DFT results

non-crystalline Hf2Si2O5N2, one H2O molecule, energetically preferred site in one glass model, centered 2.22 Å from the nearest atom of the unperturbed network, closest approach H–O at 1.61 Å, guest at rest; r2SCAN+rVV10 (remark: a learned potential made the glass; bonds of the glass change; for the intact gas, which may also react with the glass); highest harmonic frequency of the guest (host atoms fixed): 3450 cm⁻¹; 2nd highest harmonic eigenfrequency of the guest with the glass immobilised: 2570 cm⁻¹; guest harm. vib. freq. (3rd highest, glass fixed): 1590 cm⁻¹; 4th highest harmonic frequency from the guest-only partial Hessian: 1100 cm⁻¹; 5th highest harmonic frequency from the guest-only partial Hessian: 830 cm⁻¹; 6th highest harmonic frequency from the guest-only partial Hessian: 680 cm⁻¹
AlN(10-10) with one NH2 on each surface Al atom and one H on each surface N atom, Al atom (in CH6AlN2; bonded to N and C, and to 2 N of the surface) of the adsorbed product of the step N-AlMe2* + N2H4 → N-AlMe(NHNH2)* + CH4 (earlier: AlMe3 monomer binds at N-H and loses Me as CH4), areal coverage of 1.08 per square nanometer; HSE06 ΔSCF on r2SCAN+rVV10 geometries (remark: its lab check passed, but had no case like this; its calibration, in a metal, may not carry over; the product may have lower forms); binding energy E_b of the aluminum 2p3/2 level with respect to the vacuum level of the surface without adsorbates (calibrated to one measured line): 77.24 eV
monoclinic zirconia, Fe diffusing interstitially, path: the lowest for long-range travel within one plane, charge 0; HSE06 hybrid DFT (remark: the supercell may bias an open shell's anisotropy; not checked against measurements); strain derivative of the migration barrier for biaxial strain in the (001) plane (tensile positive): -128 meV/%; strain derivative of the migration barrier for uniaxial stress along [100] (tensile strain positive): -14 meV/%
diamond-cubic germanium in No. 227, complex formed by substitutional Sb and substitutional C, at the measured lattice, charge +1, C3v symmetry, local vibrational mode: the highest of 2, 2-fold degenerate; DFT (PBEsol); vibrational wavenumber in the harmonic approximation using a cell with 64 sites and a single k point: 523 cm⁻¹
Si(100)-(2×1), with one H on each dimer atom, surface Si atom (bonded to H and 2 Si, and to Cl of the adsorbate; 0.1 Å above the adsorbate-free surface's top heavy atom) beside adsorbed atomic Cl, coverage 0.85 per nm²; PBEsol ΔSCF on r2SCAN+rVV10 geometries (remark: its lab check passed, but had no case like this; a bond of the surface opens); binding energy E_b of the silicon 2p3/2 level with respect to the vacuum level of the surface without adsorbates (calibrated to one measured line): 105.06 eV; Si 2p3/2 relative binding energy (substrate line set to zero): 1.07 eV
bare Al(111), ordered monolayer of the alkyne C10H18 (R-C≡CH → RCC* + ½ H2, R = octyl), 3.63 molecules per nm², 1 per cell; rev-vdW-DF2 (remark: this kind of calculation missed its lab check; such changes were mostly too negative; a thicker slab binds a little more weakly); change in work function after coating (Δφ): -1.23 eV
monoclinic gallium oxide, complex formed by O-site Cl and Ga-site Ca, charge +1, spin 1/2, on the O site with 3 Ga at a mean 1.91 Å and the Ga site with 6 O at a mean 2.00 Å, about C1 symmetry, nucleus: Ga with 6 O at 1.92 to 2.07 Å, 2.07 Å from the atom with the most spin; HSE06 hybrid DFT (remark: the isotropic part lacks core polarization); smallest-magnitude principal value of the ⁶⁹Ga hyperfine tensor: -45.3 MHz; ⁶⁹Ga A-tensor eigenvalue of intermediate magnitude: -45.8 MHz; ⁶⁹Ga principal hyperfine coupling constant (largest in magnitude): -47.4 MHz
hydroxylated monoclinic HfO2(-111), with 2.3 terminal OH, 2.3 bridging OH and 2.3 H2O per nm², one impact of a neutral 25 eV Ar atom, incidence ⊥ surface, H 1.16 Å off the incident axis at height 0.2 Å, O 1.18 Å off it at depth 0.3 Å, slab T = 0 K, depth from the top host atom (+ below, − above); r2SCAN molecular dynamics (remark: one trajectory, not a mean); depth of the incident particle at 129.5 fs: -1.56 Å